DFT results

formula  symmetry  system  functional  remark  computed bandgap [eV]
HfPtS4  No. 10  -  GW (G0W0 from PBE)  -  1.4
GaSbSe2Te  -  2D sheet  LDA  doubtful: the gap is so narrow that the bands may be crossed or inverted  0.0
ordered W0.5Mo0.5O3  No. 11  -  B3LYP  -  1.6
CdCs2O6Te2  No. 166  -  LDA  -  3.6
PbMgFeH6  F-43m  at 4 GPa  HSEsol  -  2.2
CoFe3MnNi3  No. 115  on the lattice of MnCoPt3Ni3  GGA-PBEsol  doubtful  0.0
NbSe2TaTe2  No. 187  at 3 GPa  r²SCAN  -  0.0
Ga3InS2Se2  No. 156  at 6 GPa  PBE+D3(BJ)  -  0.9
LaYO3 (lanthanum yttrium oxide)  No. 156  -  HSE06@PBE  -  5.8
MgS2SeZn2  No. 156  at 4 GPa  LAK  -  2.9
Nb4TaN5  C2/m  -  HSE  -  0.0
ordered Cd0.25Mg0.75O  No. 8  +3.6% shear strain between [010] and [001]  WC  -  1.7